Calculated properties

According to r²SCAN+rVV10 on rescaled PBEsol geometries, the B step (close-packed, with a triangular microfacet) on the (111) surface of NiSi2 (fluorite structure, unreconstructed, terrace ending in a whole Si-Ni-Si layer, one layer high, from the vicinal (553) surface with terraces 14.3 Å wide, lowest-energy edge termination in PBEsol at midway chemical potentials, whose least coordinated atom is Ni with 6 neighbours, stoichiometric) (remark: this method missed its lab check; not converged with the slab's thickness or the k-mesh) has a formation energy per step-edge period of 362 meV and an E_step per unit length of 95.3 meV/Å.

At the r2SCAN meta-GGA level, (111) cleavage through a layer of substitutional Sb on Cu sites in Cu (Fm-3m) (Sb in the uncleaved crystal, Sb areal density 4.52 nm⁻², i.e. 1 per 4 primitive 2D cells, uncharged cell, interlayer spacing 2.06 Å at the cut) shows a Sb Bader charge of 0.15 e, a d_min(Sb-Cu) of 2.527 Å and an out-of-plane expansion at the sheet of 0.29 Å.

At the PBEsol at r²SCAN's lattice level, the Hf_Ga–H_i pair in β-Ga2O3 (defect charge 0, Ga site with coordination number 6, local symmetry Cs) shows a mean bond length d_H–Ga from the defect H to its 2 nearest Ga atoms (80-atom host supercell, 1×1×1 k-mesh) of 1.846 Å.

According to harmonic transition-state theory on r²SCAN+rVV10//rev-vdW-DF2, CH2CH* → C2H2* + H* on Mo(321) (remark: the same calculation in rev-vdW-DF2 missed its lab check on barriers) has a log10 of the forward rate constant in s⁻¹ at 200 °C of 11.0, a log10 of the forward rate constant in s⁻¹ at 300 °C of 11.4, a log10 of the forward rate constant in s⁻¹ at 400 °C of 11.7 and a log10 of the site-normalized backward rate constant in s⁻¹ at unit coverages, 300 °C of 1.6.

According to harmonic transition-state theory on optB88-vdW//rev-vdW-DF2, the reaction CH3C* → CH3* + C* on Si-terminated hexagonal MoSi2(10-11) (remark: the same calculation in rev-vdW-DF2 missed its lab check on barriers) has a log10 of the forward rate constant in s⁻¹ at 200 °C of -7.9, a log10 of the forward rate constant in s⁻¹ at 300 °C of -4.3, a log10 of the forward rate constant in s⁻¹ at 400 °C of -1.7 and a log10 of the site-normalized backward rate constant in s⁻¹ at unit coverages, 300 °C of -5.7.

At the rev-vdW-DF2 level, AlHMe2 adsorbed on bare NiSi(010), in the setting Pnma, whose b is the shortest axis (associative (non-dissociative) adsorption at 0.89 nm⁻²) (remark: not checked against measurements; may include a relaxation of the slab itself; partly dissociated, with a bond stretched by over 18%; the thin slab distorts; counts from the monomer, though the vapour can be largely dimers; the surface is metastable, as it has a lower form; at best metastable, as a reacted form is lower in r2SCAN+rVV10) shows an adsorption energy, negative when adsorption is favourable of -1.88 eV.

At the transition-state theory on r²SCAN+rVV10 level, the reaction RuO4 → RuO3* + O* at a full inhibitor layer of 1,2,4-triazole (bound by triazole → C2H2N3* + ½ H2; 5.6 per nm²), less one molecule per cell, on clean TiN(100) (supercell area 1.78 nm², p_gas = 10 Pa) (remark: not checked against measurements; from a constrained structure, not a true saddle; the product can fall back, so it assumes a further step that takes 1 s; with estimated vibrations) shows a lg(r_net / s⁻¹) per site, competing pathways excluded, T = 150 °C of -5.2, a lg(r_net / s⁻¹) per site, competing pathways excluded, T = 250 °C of -4.1 and a lg(r_net / s⁻¹) per site, competing pathways excluded, T = 350 °C of -3.3.

According to r2SCAN meta-GGA, an O atom (bonded to 2 In and 1 Ga; 3.79 Å from the defect) at an O vacancy (charge +2; the missing O was bonded to 2 In and 1 Zn; nearest metals In at 2.0 Å, In at 2.1 Å, Zn at 2.8 Å, Zn at 3.5 Å and Ga at 3.6 Å) in glassy InGaZnO4 (remark: not checked against measurements; a learned potential made the glass; includes a lasting rearrangement of the glass; without the cell's charged background, about 0.2 eV higher per unit of positive charge; with the core hole its sign may differ) has an O 1s XPS binding energy shift (initial-state approximation) referenced to the mean of all O sites in the defect-free film of 0.00 eV and an O 1s binding energy shift in the initial-state approximation, relative to the same atom without the defect of 0.01 eV.

According to r²SCAN+rVV10 + harmonic transition-state theory on rescaled rev-vdW-DF2 geometries and vibrations, H diffusion toward the bulk at the tetragonal WSi2(112) surface with Si termination (without tunnelling corrections, from the most favourable surface site to the most favourable site in the first 2.15 Å below the surface, 1.2 H atoms/nm²) (remark: not checked against measurements) has a log₁₀ k (T = 200 °C, k in s⁻¹) of -7.9, a log₁₀ k (T = 300 °C, k in s⁻¹) of -4.2 and a log₁₀ k (T = 400 °C, k in s⁻¹) of -1.6.

At the HSE06 on r²SCAN+rVV10 geometries level, a free-standing (011) film of 8 cation layers cut from polar orthorhombic (Pca21) HfO2 (polar axis c, with 1 × (F⁻ added on the positive face and O replaced by F on the negative face) per 37 Å² cell) (remark: not checked against measurements; rough, as the bare film leaves this phase) shows a total-energy change from the pristine slab per charge pair introduced at the surfaces, with HF as reactant and H2O as product (negative = exothermic) of -1.889 eV.

At the ωB97M-V//ωB97X-D3(BJ) level, gaseous HfOF2 (name: difluorooxohafnium) shows a change in cation energy upon geometry optimization from the neutral structure of -0.79 eV and an energy of the optimised anion relative to the vertically formed anion of -0.05 eV.

According to PW6B95-D3(BJ)//ωB97X-D3(BJ), the gas-phase ligand exchange MoOCl3 + AlI3 → MoOCl2I + AlClI2 (remark: not checked against measurements) has an enthalpy of reaction at 298 K of -21.4 kJ/mol.